First-principles data

harmonic transition-state theory on r²SCAN+rVV10//rev-vdW-DF2 gives the elementary step Rh(cyclo[CCH₂CH₂CHCHCH₂CH₂CH])(ads) → Rh(ads) + cyclo[CCH₂CH₂CHCHCH₂CH₂CH](ads) on Rh(211) at an O precoverage of 15.0 nm⁻² (1.07 nm² cell) (remark: the same calculation in rev-vdW-DF2 missed its lab check on clean surfaces' barriers; the surface itself rearranges; the search may have missed a lower arrangement of the layer; a lower path may have been missed; only an estimate, as no saddle converged; the slab's lower magnetic state isn't used) a log10 of the forward rate coefficient in s⁻¹ at 200 °C of -4.2, a log10 of the forward rate coefficient in s⁻¹ at 300 °C of -1.1 and a log10 of the forward rate coefficient in s⁻¹ at 400 °C of 1.1.
harmonic transition-state theory on RPBE//rev-vdW-DF2 gives the reaction Ru(C2H5)Cp(CO)2* → Ru(C2H5)Cp(CO)* + CO* on Ru(10-15) precovered with 1.8 (Cp) per nm² (1.69 nm² cell) (remark: may be too fast, as any rise to the separated fragments isn't counted) a log10 of the forward rate coefficient in s⁻¹ at 200 °C of 11.8, a log10 of the forward rate coefficient in s⁻¹ at 300 °C of 11.9, a log10 of the forward rate coefficient in s⁻¹ at 400 °C of 12.0 and a base-10 logarithm of the reaction probability per incident gas molecule at 300 °C, if not blocked by the layer of -2.5.
harmonic transition-state theory on r²SCAN+rVV10//rev-vdW-DF2 predicts that the reaction Pt(CH2CHCH2)2* → Pt(CH2CHCH2)* + CH2CHCH2* on Si-terminated PtSi(011) (axes b < a < c) precovered with 3.8 N(CH3)2 per nm² (1.58 nm² cell) (remark: the same calculation in rev-vdW-DF2 missed its lab check on clean surfaces' barriers; may be too fast, as any rise to the separated fragments isn't counted) has a log10 of the forward rate coefficient in s⁻¹ at 200 °C of 9.8, a log10 of the forward rate coefficient in s⁻¹ at 300 °C of 10.4, a log10 of the forward rate coefficient in s⁻¹ at 400 °C of 10.8 and a base-10 logarithm of the reaction probability per incident gas molecule at 300 °C, if not blocked by the layer of 0.0.
harmonic transition-state theory on optB88-vdW//rev-vdW-DF2 gives N₂O(a) → N₂(a) + O(a) on the Mo(110) surface with a preadsorbed oxygen density of 10.7 atoms/nm² (1.12 nm² cell) (remark: the same calculation in rev-vdW-DF2 missed its lab check on clean surfaces' barriers; the layer rearranges into a higher form than its reference, and a lower one may exist; an adsorbed state may be short-lived; it may split as it lands; the layer has a lower arrangement that the search missed) a log10 of the forward rate coefficient in s⁻¹ at 200 °C of 12.3, a log10 of the forward rate coefficient in s⁻¹ at 300 °C of 12.5 and a log10 of the forward rate coefficient in s⁻¹ at 400 °C of 12.6.
harmonic transition-state theory on RPBE//rev-vdW-DF2 predicts that the reaction iPr-dad* → 2 CH3CH(CH3)NCH* on Al-terminated NiAl(100) (iPr-dad: 1,4-diisopropyl-1,4-diazabutadiene) has a log10 of the forward rate coefficient in s⁻¹ at 200 °C of 5.9, a log10 of the forward rate coefficient in s⁻¹ at 300 °C of 7.2, a log10 of the forward rate coefficient in s⁻¹ at 400 °C of 8.1, a log10 of the reverse reaction rate per site in s⁻¹ at unit coverages and 300 °C of -2.6 and a log10 of the reactive sticking probability at 300 °C of 0.0.
harmonic transition-state theory on optB88-vdW//rev-vdW-DF2 gives SiH₃N(CH₃)₂* dissociation into SiH₂N(CH₃)₂* and H* on Si-terminated NbSi₂(10-12) with 6.5 preadsorbed Br atoms per nm² (1.53 nm² cell) (remark: the same calculation in rev-vdW-DF2 missed its lab check on clean surfaces' barriers; the surface itself rearranges; the layer rearranges into a higher form than its reference, and a lower one may exist; getting through the layer probably has a higher barrier; may be too fast, as any rise to the separated fragments isn't counted) a log10 of the forward rate coefficient in s⁻¹ at 200 °C of 2.1, a log10 of the forward rate coefficient in s⁻¹ at 300 °C of 3.3, a log10 of the forward rate coefficient in s⁻¹ at 400 °C of 4.1 and a base-10 logarithm of the reaction probability per incident gas molecule at 300 °C, if not blocked by the layer of -8.3.
harmonic transition-state theory on RPBE//rev-vdW-DF2 gives hydrogen loss from adsorbed SiH₄ (SiH₄* → SiH₃* + H*) on the Si-terminated C54-TiSi₂(111) slab carrying 10.3 preadsorbed CH₃/nm² (1.36 nm² cell) (remark: the surface itself rearranges; the layer has a lower arrangement that the search missed; may include a further rebuilding of the surface; the reactant is unbound in this method, so this means little) a log10 of the forward rate coefficient in s⁻¹ at 200 °C of -3.7, a log10 of the forward rate coefficient in s⁻¹ at 300 °C of -1.3 and a log10 of the forward rate coefficient in s⁻¹ at 400 °C of 0.3.
harmonic transition-state theory on optB88-vdW//rev-vdW-DF2 gives SiI₃N(CH₃)₂* dissociation to SiI₂N(CH₃)₂* + I* over Si-terminated HfSi(210) (lattice constants b < c < a) (remark: the same calculation in rev-vdW-DF2 missed its lab check on barriers; an adsorbate has partly split; it probably has a faster way to split; further bonds break past the saddle) a log10 of the forward rate coefficient in s⁻¹ at 200 °C of 11.5, a log10 of the forward rate coefficient in s⁻¹ at 300 °C of 11.7 and a log10 of the forward rate coefficient in s⁻¹ at 400 °C of 11.9.
harmonic transition-state theory on optB88-vdW//rev-vdW-DF2 predicts that the reaction CuH* + H* → Cu* + H2* on Al/Cu-terminated θ-CuAl2(101) (remark: the same calculation in rev-vdW-DF2 missed its lab check on barriers; the saddle is only one stage's, and another may be higher; DFT didn't follow the whole path) has a log10 of the forward rate constant in s⁻¹ at 200 °C, per site at unit coverages of 2.6, a log10 of the forward rate constant in s⁻¹ at 300 °C, per site at unit coverages of 4.6, a log10 of the forward rate constant in s⁻¹ at 400 °C, per site at unit coverages of 6.0 and a log10 of the reverse reaction rate per site in s⁻¹ at unit coverages and 300 °C of 3.6.
harmonic transition-state theory on r²SCAN+rVV10//rev-vdW-DF2 predicts that the SiH₂I₂* → SiHI₂* + H* step on Si-terminated t-WSi₂(112) at a CO precoverage of 9.6 nm⁻² (1.24 nm² cell) (remark: the same calculation in rev-vdW-DF2 missed its lab check on clean surfaces' barriers; the surface itself rearranges; the layer rearranges into a lower form than its reference; an adsorbed state may be short-lived; the layer has a lower arrangement that the search missed; counts from the reactant's rearranged layer; the search may have missed a lower arrangement of the layer; may include a further rebuilding of the surface; the layer is metastable; only an estimate, as no saddle converged) has a log10 of the forward rate coefficient in s⁻¹ at 200 °C of -11.5, a log10 of the forward rate coefficient in s⁻¹ at 300 °C of -7.3 and a log10 of the forward rate coefficient in s⁻¹ at 400 °C of -4.3.
harmonic transition-state theory on r²SCAN+rVV10//rev-vdW-DF2 predicts that the reaction ScCp2Cl* → Sc(cyclo[CCHCHCHCH])CpCl* + H* on Al/Sc-terminated Al3Sc(111) precovered with 10.3 Sc per nm² (2.03 nm² cell) (remark: the same calculation in rev-vdW-DF2 missed its lab check on clean surfaces' barriers; the program warned about an electronic state; an adsorbed state may be short-lived; it may split as it lands; the surface itself rearranges; may be too fast, as any rise to the separated fragments isn't counted) has a log10 of the forward rate coefficient in s⁻¹ at 200 °C of 13.0, a log10 of the forward rate coefficient in s⁻¹ at 300 °C of 13.1 and a log10 of the forward rate coefficient in s⁻¹ at 400 °C of 13.1.
harmonic transition-state theory on rev-vdW-DF2 gives the reaction Ni(CH3NC(CH3)NCH2)(Me-amd)* → Ni(Me-amd)* + CH3NC(CH3)NCH2* on Ni/Si-terminated NiSi(010) (axes b < a < c) (Me-amd: N,N'-dimethylacetamidinate) (remark: this method missed its lab check on barriers; the surface itself rearranges; the path may rise further; only an estimate, as no saddle converged) a log10 of the forward rate coefficient in s⁻¹ at 200 °C of 11.8, a log10 of the forward rate coefficient in s⁻¹ at 300 °C of 11.9, a log10 of the forward rate coefficient in s⁻¹ at 400 °C of 11.9 and a log10 of the reverse reaction rate per site in s⁻¹ at unit coverages and 300 °C of 2.1.